First-principles data

Br$_5$CaMnRb (C2/c) | r2SCAN+U+rVV10 | ΔE$_f$: -1.81 eV/atom
O$_8$TlV$_2$Y (I$\bar{4}$m2) | r2SCAN | valence-band hole effective mass within the ab plane: 3.7 m_0 | c-axis hole mass m$_h$,c: 6.2 m_0
Ba2DySbO6 (Fm-3m) | r2SCAN shifted to the HSE06 gap (remark: 4f levels left out) | static refractive index n(0): 1.93 | electronic part of the relative permittivity (ε$_{el}$): 3.74 | RI at 589 nm: 1.96 | Abbe value: 46 | absorption threshold for vertical transitions at α = 1 μm⁻¹: 6.18 eV | calculated onset–gap separation (E$_{onset}$ − E$_{gap}$): 0.54 eV
Ca$_2$K$_2$Se$_6$U (C2/m) | r2SCAN with spin–orbit coupling | magnitude of the valence-band spin splitting: 0.00 meV | spin-splitting parameter α of the valence band: 0.00 eV Å | energy separation of the spin-split conduction bands: 0.00 meV | CB spin-splitting coefficient α: 0.00 eV Å
Ag$_3$Ga$_8$Y$_3$ (Immm) | r2SCAN | Y 4d projected DOS at the Fermi level (states/eV per Y atom): 0.42 | Ag 4d projected DOS at the Fermi level (states/eV per Ag atom): 0.051 | Ga 4s projected DOS at the Fermi level (states/eV per Ga atom): 0.031 | Ga 4p projected DOS at the Fermi level (states/eV per Ga atom): 0.13
N$_2$S$_3$Y$_4$ (C2/c) | r2SCAN | E$_{hull}$: 44 meV/atom | cohesive energy (E$_{coh}$): 6.08 eV/atom | crystal density: 4.44 g/cm^3
CoFe$_4$V$_5$ (P4/mmm) | r2SCAN | mean Bader charge on vanadium atoms: 0.84 e | mean Bader charge on iron atoms: -0.82 e | mean Bader charge on cobalt atoms: -0.92 e
AsO$_7$P$_2$ (P1) | r2SCAN | calculated volume deformation potential of the minimum direct band gap: -1.80 eV | bulk modulus under hydrostatic loading: 46.2 GPa
C$_3$H$_5$ClCu$_2$N$_4$S (C2/c) | r2SCAN+rVV10 | shear modulus μ: 13.0 GPa | E: 34.2 GPa | Poisson coefficient: 0.31 | crystal density: 2.56 g/cm^3 | bulk modulus under hydrostatic loading: 27.8 GPa | universal anisotropy index A^U: 1.9
Cl$_4$Cu$_2$K (Fddd) | r2SCAN+U+rVV10 | mean Bader charge on potassium atoms: 0.86 e | mean Bader charge on copper atoms: 0.82 e | mean Bader charge on chlorine atoms: -0.63 e
Cs2HgSiCl6 (Fm-3m) | r2SCAN+rVV10 shifted to the HSE06 gap | absorption threshold for vertical transitions at α = 10 μm⁻¹: 3.22 eV | direct-transition absorption coefficient α(589 nm): 0.00 per μm | ideal solar conversion efficiency of a 0.5 micron thick PV cell without phonon-assisted absorption: 2.2 %
NaBi2USe6 (R3) | r2SCAN+rVV10 | magnetization M: 0.10 μB per atom
IrNSr$_2$ (P4/mmm) | r2SCAN+rVV10 | bulk elastic modulus: 68 GPa
CoLa$_3$Te (Pnma) | r2SCAN+rVV10 | Te 5s orbital occupancy per atom: 1.6 | mean energy of the filled tellurium 5s states measured from the Fermi level: -12.23 eV | Te 5p orbital occupancy per atom: 4.4 | mean energy of the filled tellurium 5p states measured from the Fermi level: -4.08 eV
In$_3$Ir$_2$Sc$_3$ (P$\bar{6}$2m) | r2SCAN | elastic constant C$_{11}$: 182 GPa | elastic constant C$_{12}$: 86.3 GPa | elastic constant C$_{13}$: 78.3 GPa | elastic constant C$_{33}$: 149 GPa | elastic constant C$_{44}$: 55.4 GPa
Co$_3$CrV$_2$ (Cmmm) | r2SCAN | plasma frequency: 2.57 eV | square root of the mean-square Fermi velocity: 1.73 ×10⁵ m/s | resistivity–mean free path product (ρλ): 15.1 ×10⁻¹⁶ Ω m² | smallest principal plasma frequency: 2.11 eV | Drude plasma energy (maximum over directions): 2.96 eV | best-axis ρλ: 11.1 ×10⁻¹⁶ Ω m²
HgO$_4$U (Cmmm) | r2SCAN+rVV10 | bulk elastic modulus: 86 GPa
CaY$_5$Zn$_6$ (Cmmm) | r2SCAN | g(E$_F$): 0.71 per eV per atom
AcClO$_3$Ti (C2/m) | r2SCAN | avg. Bader vol. (Ac): 22.6 Å^3 | avg. Bader vol. (Ti): 7.2 Å^3 | avg. Bader vol. (O): 14.9 Å^3 | avg. Bader vol. (Cl): 31.1 Å^3
AgO$_8$S$_2$Y (R$\bar{3}$) | r2SCAN | energy spacing of the two uppermost valence bands: 0.00 eV
Br$_6$FrNp (R$\bar{3}$m), 237Np Mössbauer spectrum | r2SCAN | isomer shift (IS) at the Np site relative to NpAl$_2$: -18 mm/s
Hf$_2$NbZn (P4/mmm) | r2SCAN | L*: 74 | CIELAB red-green coordinate a*: 4 | CIELAB b*: -2 | C*$_{ab}$: 5
Ge$_3$IrLa$_2$ (Fmmm) | r2SCAN | La 5d orbital occupancy per atom: 2.0 | mean energy of the filled lanthanum 5d states measured from the Fermi level: -2.49 eV | La 4f orbital occupancy per atom: 0.2 | mean energy of the filled lanthanum 4f states measured from the Fermi level: -1.70 eV | Ir 5d orbital occupancy per atom: 8.1 | mean energy of the filled iridium 5d states measured from the Fermi level: -2.52 eV
O$_{12}$PdPu$_3$Rb$_2$ (C2/m) | HSE06 | calculated band gap: 0.46 eV